First-principles data

| formula | space group | case | method | net spin on all the Ca atoms [electrons] | net spin on all the O atoms [electrons] | net spin on all the Sn atoms [electrons] |
|---|---|---|---|---|---|---|
| rutile SnO₂ | P4₂/mnm, No. 136 | Ca substituting for Sn (CaSn), 0 charge state, total spin 1, close to C2v | DD-PBE0 on HSE06 geometries | -0.01 | 2.04 | -0.03 |